A neutral Mo-on-Se antisite in Mo2S2SeTe (P3m1) (24-atom cell, from the pure elements) was studied in rev-vdW-DF2, where its energy of formation equals 4.94 eV.

Neutral antisite C on the Ge sublattice in Si4Ge3C (P-43m) (32-atom cell, from the pure elements) was studied in SCAN (remark: doubtful: it includes the strain energy of another functional's geometry), where its energy of formation equals 1.11 eV.

Within PBE, a neutral V vacancy in VTaC2 (R-3m) (28-atom cell, from the pure elements) is found to have an energy of formation of 4.41 eV.

Within PBEsol, the neutral vanadium vacancy (site 2 of 2) in V2InYO8 (I-4) (24-atom cell, from the pure elements) is found to have an energy of formation of 15.67 eV.

Within PET-MAD-S 1.6 (machine-learned potential), the neutral Se vacancy (site 3 of 3) in a sheet of Pt2SnS3Se3 (27-atom cell, from the pure elements) is found to have an energy of formation of 2.00 eV.

Within PET-OMAD-S (machine-learned potential), a neutral B interstitial in HfTi2CN2 (P3m1) (24-atom cell, from the pure elements) is found to have an energy of formation of 3.20 eV.

Within PBE, the neutral Al vacancy in ordered In0.5Ga0.25Al0.25As (Pmm2) (32-atom cell, from the pure elements) is found to have an energy of formation of 3.65 eV.

Within PET-MAD-S 1.6 (machine-learned potential), a neutral Bi-on-Sb antisite in a sheet of Bi4Sb2Te9 (30-atom cell, from the pure elements) is found to have an energy of formation of -0.35 eV.

A neutral Rh-on-Cu antisite (next to 8 Al, 5 Cu and 1 Rh) in RhCu5Al6 (Pmmm) (24-atom cell, from the pure elements) was studied in r2SCAN (remark: doubtful: it includes the strain energy of another functional's geometry), where its energy of formation equals -2.08 eV.

Within PBE+D3(BJ), a neutral Li interstitial in Sb2Te3 (R-3m) (35-atom cell, Sb-rich) (remark: doubtful) is found to have an energy of formation of -0.81 eV.

Within LDA, neutral antisite Ti on the Si sublattice in TiGeSi2O8 (Immm) (36-atom cell, from the pure elements) (remark: doubtful: it includes the strain energy of another functional's geometry) is found to have an energy of formation of -0.80 eV.

Within MACE-MPA-0 (machine-learned potential), the neutral Ga vacancy in GaTi2As3 (P-6m2) (24-atom cell, from the pure elements) (remark: doubtful: it relaxed to a cell whose proportions differ from the given one's by over 8%) is found to have an energy of formation of 0.33 eV.